Calculated properties

r²SCAN gives orthorhombic ThMn3Al2 in Cmmm a net magnetic moment μ of 0.6 μ_B/atom. r2SCAN+rVV10 gives hexagonal LiY3SiS7 in P63 a net magnetic moment μ of 0.0 μ_B/atom. r2SCAN+rVV10 predicts that monoclinic NaTlBi2S4 in P2/m has a net magnetic moment μ of 0.0 μ_B/atom. r2SCAN+rVV10 gives cubic Cs2MnI6 in Fm-3m (remark: the magnetic order is undecided) a net magnetic moment μ of 0.3 μ_B/atom.